DFT results

| formula | case | theory | remark | energy relative to the wurtzite phase [meV per formula unit] |
|---|---|---|---|---|
| layered hexagonal (held flat) Ga0.75Sc0.25N with B on 2.08% of the cation sites | stress-free, one quasi-random Ga35Sc12BN48 cell | DFT (LDA) | not checked against measurements | 249.9 |
| Gd-substituted GaN in the layered hexagonal phase, kept flat, with Gd at 50% cation-site occupancy | zero stress, one Ga24Gd24N48 special quasirandom structure (SQS) | DFT (LDA) | not checked against measurements | 157.6 |
| sphalerite-structure Al0.67Sc0.33N:Y (16.7 at.% of cations) | zero stress, one Al24Sc16Y8N48 special quasirandom structure (SQS) | r2SCAN+rVV10 | not checked against measurements | 157.0 |
| layer-ordered Mg-substituted ZnO (layered hexagonal, no buckling allowed, 25 cation% Mg in total, all in alternate basal planes) | supercell of Zn36Mg12O48, σij = 0 for all components | DFT (LDA) | not checked against measurements | 67.9 |
| Ca/Hf co-doped zinc-blende GaN (12.5% Ca and 12.5% Hf, as fractions of cation sites) | zero stress, one Ga36Ca6Hf6N48 special quasirandom structure (SQS) | DFT (PBEsol) | not checked against measurements | 32.2 |
| NaCl-type AlN with Sc substituting 37.5% of the cations | zero stress, one Al30Sc18N48 special quasirandom structure (SQS) | r2SCAN+rVV10 | this method missed its lab check | 74.3 |
| NaCl-type AlN with Sc substituting 41.7% of the cations | zero stress, one Al28Sc20N48 special quasirandom structure (SQS) | DFT (PBEsol) | the same calculation in r2SCAN+rVV10 missed its lab check | -78.8 |
| Zn/Mo co-doped zinc-blende AlN (6.25% Zn and 2.08% Mo, as fractions of cation sites) | zero stress, one Al44Zn3MoN48 special quasirandom structure (SQS) | DFT (PBEsol) | not checked against measurements | 25.9 |
| zinc blende ZnO with uncompensated vacancies on 2.08% of the O sites | supercell of Zn48O47, σij = 0 for all components | HSE06 on r2SCAN+rVV10 geometries | not checked against measurements | 21.7 |
| layered hexagonal (held flat) GaN with compensating vacancies on 2.08% of the cation sites and compensating vacancies on 2.08% of the N sites | supercell of Ga47N47, σij = 0 for all components | HSE06 on r2SCAN+rVV10 geometries | not checked against measurements | 420.0 |
| sphalerite-structure Al0.67Sc0.33N:In (12.5 at.% of cations) | zero stress, one Al26Sc16In6N48 special quasirandom structure (SQS) | HSE06 on r2SCAN+rVV10 geometries | not checked against measurements | 97.6 |
| zinc-blende-type Al0.75Sc0.25N alloyed with Ti, with cation-site fractions of 18.8% Ti and 6.25% compensating vacancies | zero stress, one Al24Sc12Ti9N48 special quasirandom structure (SQS) | HSE06 on r2SCAN+rVV10 geometries | not checked against measurements | 124.1 |
| Zn/W co-doped zinc-blende AlN (25% Zn and 8.33% W, as fractions of cation sites) | zero stress, one Al32Zn12W4N48 special quasirandom structure (SQS) | DFT (PBEsol) | not checked against measurements | -34.3 |
| sphalerite-structure AlN:B (2.08 at.% of cations) | zero stress, one Al47BN48 special quasirandom structure (SQS) | r2SCAN+rVV10 | not checked against measurements | 47.0 |
| boron and lutetium co-doped AlN, rocksalt phase, at 8.33% and 8.33% of the cation sites, respectively | zero stress, one Al40B4Lu4N48 special quasirandom structure (SQS) | DFT (r2SCAN) | the same calculation in r2SCAN+rVV10 missed its lab check | 355.0 |
| La-substituted Al0.67Sc0.33N in the layered hexagonal phase, kept flat, with La at 8.33% cation-site occupancy | zero stress, one Al28Sc16La4N48 special quasirandom structure (SQS) | r2SCAN+rVV10 | not checked against measurements | 150.2 |
| zinc blende AlN with Lu on 33.3% of the cation sites | stress-free, one quasi-random Al32Lu16N48 cell | DFT (PBEsol) | not checked against measurements | 91.9 |
| layered hexagonal Al0.67Sc0.33N kept flat, O substituting on 12.5% of the anion sites, with vacancies on 4.17% of the cation sites compensating | zero stress, one Al30Sc16N42O6 special quasirandom structure (SQS) | HSE06 on r2SCAN+rVV10 geometries | not checked against measurements | 84.1 |
| sphalerite-structure Al0.83Sc0.17N:La (16.7 at.% of cations) | zero stress, one Al32Sc8La8N48 special quasirandom structure (SQS) | HSE06 on r2SCAN+rVV10 geometries | not checked against measurements | 76.0 |
| In-substituted Al0.83Sc0.17N in the layered hexagonal phase, kept flat, with In at 4.17% cation-site occupancy | zero stress, one Al38Sc8In2N48 special quasirandom structure (SQS) | DFT (LDA) | not checked against measurements | 132.5 |
| sphalerite-type Al0.75Sc0.25N with 18.8% Zn occupancy of the cation sites and a compensating vacancy fraction of 6.25% on the N sites | zero stress, one Al27Sc12Zn9N45 special quasirandom structure (SQS) | DFT (LDA) | not checked against measurements | 88.7 |
| layered hexagonal (held flat) GaN with Nd on 8.33% of the cation sites | stress-free, one quasi-random Ga44Nd4N48 cell | r2SCAN+rVV10 | not checked against measurements | 431.5 |
| Al-substituted Ga0.75Sc0.25N in the layered hexagonal phase, kept flat, with Al at 33.3% cation-site occupancy | zero stress, one Ga20Al16Sc12N48 special quasirandom structure (SQS) | r2SCAN+rVV10 | not checked against measurements | 209.2 |
| layered hexagonal (held flat) AlN with Sc on 29.2% of the cation sites | stress-free, one quasi-random Al34Sc14N48 cell | r2SCAN+rVV10 | not checked against measurements | 96.8 |
| Zn/V co-doped zinc-blende AlN (4.17% Zn and 2.08% V, as fractions of cation sites) | zero stress, one Al45Zn2VN48 special quasirandom structure (SQS) | DFT (r2SCAN) | not checked against measurements | 54.5 |
| Ca-Si co-doped h-BN-like GaN (16.7% Ca, 16.7% Si of cation sites), constrained to be planar | zero stress, one Ga32Ca8Si8N48 special quasirandom structure (SQS) | DFT (PBEsol) | not checked against measurements | 379.1 |
| rock salt GaN with Er on 33.3% of the cation sites | stress-free, one quasi-random Ga32Er16N48 cell | DFT (PBEsol) | the same calculation in r2SCAN+rVV10 missed its lab check | 386.8 |
| layered hexagonal Al0.67Sc0.33N with Ti donors on 18.8% of the cation sublattice and compensating metal-site vacancies on 6.25% of it, flat layers imposed | zero stress, one Al20Sc16Ti9N48 special quasirandom structure (SQS) | HSE06 on r2SCAN+rVV10 geometries | not checked against measurements | 8.8 |
| zinc blende Al0.75Sc0.25N with Mg on 2.08% of the cation sites and O on 2.08% of the anion sites | stress-free, one quasi-random Al35Sc12MgN47O cell | HSE06 on r2SCAN+rVV10 geometries | not checked against measurements | 106.7 |
| Al-substituted Ga0.75Sc0.25N in the layered hexagonal phase, kept flat, with Al at 16.7% cation-site occupancy | zero stress, one Ga28Sc12Al8N48 special quasirandom structure (SQS) | DFT (PBEsol) | not checked against measurements | 213.1 |
| layered h-Al0.75Sc0.25N (constrained flat) with 12.5 cat.% Be and charge-compensating nitrogen vacancies (4.17% of N sites) | zero stress, one Al30Sc12Be6N46 special quasirandom structure (SQS) | DFT (LDA) | not checked against measurements | 59.9 |
| zinc blende GaN with Yb on 4.17% of the cation sites | stress-free, one quasi-random Ga46Yb2N48 cell | DFT (PBEsol) | not checked against measurements | 16.8 |